Calculated properties

Task: estimate the RPBE on rescaled r2SCAN geometries result for the bound S–vacancy pair, with the vacancy on the Si site, in CoSi (space group P213) (S coordinated by 7 Co and 6 Si) (remark: not checked against measurements; the small cell strains the interstitial, raising its energy).
Answer: binding energy of interstitial sulfur to the vacancy excluding ZPE (positive for attraction) 6.57 eV and vacancy trap binding energy for the sulfur interstitial (attraction positive, r2SCAN ZPVE included) 6.60 eV